Task: estimate the optB88-vdW result for a nanosheet of monoclinic WVS4 in C2/m (2 layers).
Answer: work function φ 5.99 eV

Q: What does PBE give for a (11-20)-oriented trigonal Ga2CO surface in P3m1 (8.3 Å film)?
A: The surface energy σ is 1.04 J/m2.